Q: What does r²SCAN give for an O vacancy (charge +1; the missing O was bonded to 2 In and 1 Ga; nearest metals In at 1.9 Å, In at 2.0 Å, Ga at 2.1 Å, Ga at 2.9 Å and In at 3.5 Å) in amorphous InGaZnO4 of low density (5.24 g/cm³) (remark: not checked against measurements; a learned potential made the glass; this form is never the stable one in HSE06)?
A: The standard deviation σ of the entire In, Ga and H hyperfine pattern in ESR is 273.6 mT, the standard deviation of the full EPR spectrum due to In, Ga and H hyperfine splittings excluding the largest-contributing nucleus is 107.2 mT and the unpaired-spin participation ratio relative to the cell size (about 170 atoms) is 0.058.